DFT results

TaNbO5 in P-6m2
functional: DFT (PBE)
net spin moment: 0.00 Bohr magnetons per atom

BaBiO3 in Imma
functional: DFT (r2SCAN)
net spin moment: 0.00 Bohr magnetons per atom